First-principles data

Crystal	Symmetry	experimental value	Theory	Rigidity modulus [GPa]	Young modulus [GPa]
beryllium selenate (BeSeO4)	C2221	-	r²SCAN+rVV10	37	81
PbBi4Nb2O11Te	Pmc21	-	r2SCAN meta-GGA	37	91
rhombohedral perovskite mercury titanate	R3c	-	r2SCAN meta-GGA	62	164
MgGaAsTe	Pca21	-	r²SCAN+rVV10	24	62
CsAlSeS	P21/c	-	r2SCAN meta-GGA	8	20
ZnNi3O7	R-3	-	r2SCAN meta-GGA	50	131
ditantalum silicide (Ta2Si)	I4/mcm	-	GGA-PBEsol	120	306
Cs2Au5In8	P-3m1	-	r2SCAN meta-GGA	15	39
tristrontium tungstate (Sr3WO6)	P21/c	-	r2SCAN meta-GGA	54	140
PtSn3Se4S4	P-3m1	-	r²SCAN+rVV10	24	59
Y3Zr9Pt9Au3Sb16	P1	-	r2SCAN meta-GGA	49	130
AlSi2P	R3m	-	r²SCAN+rVV10	58	144
RuOCl4	I4	-	r²SCAN+rVV10	7	17
Hf(TeO3)2	Pa-3	-	r²SCAN+rVV10	24	58
CaSiTeO6	P6322	-	r2SCAN meta-GGA	62	160
KBa3Mn6Ga2As8	P-3m1	-	r2SCAN meta-GGA	31	77
indium disilicate (In2Si2O7)	P41212	-	r2SCAN meta-GGA	74	196
Na4CdP2	Pmn21	-	r²SCAN+rVV10	17	41
YCI	P21/c	-	r²SCAN+D4	14	35
Be2Si8C9	P3m1	-	r2SCAN meta-GGA	179	421
Nb3V5O20	P4	-	r2SCAN meta-GGA	42	94
B2 ScRu	-	Young's modulus 155 GPa (B2)	r2SCAN meta-GGA	57	153
NiAs-type VTe	P63/mmc	-	r2SCAN meta-GGA	44	107
LiMgTi2VC2O3	R3m	-	r2SCAN meta-GGA	98	248
SrPr3Te4	Pm-3m	-	r2SCAN meta-GGA	26	68
Zr2MoTc3	P63/mmc	-	r2SCAN meta-GGA	25	72
calcium pyroborate (Ca2B2O5)	P21/c	-	r2SCAN meta-GGA	36	96
Al2SiO5	Pnnm	shear modulus 100.4 GPa (andalusite, single crystal, Voigt average from single-crystal constants, Brillouin scattering); Al2SiO5 (sillimanite, Pnma): Young's modulus 235.9 GPa	r2SCAN meta-GGA	98	243
Mg6NiO8	Fm-3m	-	r²SCAN+U	116	279
Li2Zn3O4	I-43m	-	r2SCAN meta-GGA	43	116
strontium orthostannate (Sr2SnO4)	P42/ncm	-	r2SCAN meta-GGA	57	148
LiMnAu	P4/nmm	-	r2SCAN meta-GGA	21	57